mBEEF run on Y2NBi in P4/nmm, (100) surface, 11.3 Å film (remark: doubtful) finished: work function = 3.4 eV
MS1 run on LaNi₂Si₂ (lanthanum nickel silicide) in P4/nmm, no. 129, (100) surface, t_film = 8.1 Å finished: work function = 3.7 eV